| formula | space group | theory | ΔHf [eV/atom] |
|---|---|---|---|
| Ti2Au2N | P-3m1 | r²SCAN | -0.99 |
| B3AsP2 | Cmc21 | r²SCAN | -0.34 |
| Mo2Ti5N7 | P-3m1 | r²SCAN | -1.44 |
| Mg4UON4 | I4/m | r²SCAN | -1.57 |
| Co4CsO8 | P6_3/mmc | r²SCAN | -1.31 |
| ZnMg2Te3 | Cmc2_1 | HSE | -0.89 |
| Mn4BAs2 | I4/mcm | r²SCAN | -0.24 |
| GaCaLiN2 | P2_1/c | r²SCAN | -0.86 |
| Ag3Cs9Sb2I6 | R-3m | r2SCAN+rVV10 | -1.23 |
| LaBa3LiSi2N6 | Cc | r2SCANh | -1.18 |
| MnFe2Sn3 | Cmmm | r²SCAN | 0.02 |
| AlNaSiSe4 | I-4 | r²SCAN | -0.92 |
| BeHg26S27 | F-43m | HSEsol | -0.29 |
| Nb3Ta4Ba2O8S2 | I4/mmm | r²SCAN | -2.39 |
| Y4Ta12O35S | Pm | r2SCANh | -3.25 |
| Au2Ti2C | R-3m | r²SCAN | -0.65 |